Simulation summary

Q: What does PBEsol (partly with r2SCAN force constants) + T-matrix and Boltzmann transport give for a Te<sub>C</sub> center in 4H-SiC (4H polytype, quasi-cubic C site, charge q = 0, defect density 1 × 10²⁰ cm⁻³) (remark: the same calculation in r2SCAN missed its lab check; from a small supercell, whose images affect the defect strongly)?
A: The avg. phonon-defect scattering rate (ΔIFC only, f = 2 THz) is 0.19 ns⁻¹, the avg. phonon-defect scattering rate (ΔIFC only, f = 3 THz) is 1.4 ns⁻¹, the avg. phonon-defect scattering rate (ΔIFC only, f = 4 THz) is 50 ns⁻¹, the avg. phonon-defect scattering rate (ΔIFC only, f = 6 THz) is 44 ns⁻¹, the avg. phonon-defect scattering rate (ΔIFC only, f = 8 THz) is 130 ns⁻¹ and the avg. phonon-defect scattering rate (ΔIFC only, f = 12 THz) is 120 ns⁻¹.